Simulation summary

1. HfTiAsP (P-6m2, no. 187): r2SCAN meta-GGA imaginary part of the interband dielectric function at 0.5 eV 51, imaginary part of the interband dielectric function at 0.75 eV 43, imaginary part of the interband dielectric function at 1 eV 36, imaginary part of the interband dielectric function at 1.25 eV 29, imaginary part of the interband dielectric function at 1.5 eV 21, imaginary part of the interband dielectric function at 2 eV 20
2. SrLa2Ni2 (P4/mbm, no. 127): r2SCAN meta-GGA imaginary part of the interband dielectric function at 3 eV 12, imaginary part of the interband dielectric function at 5 eV 3.5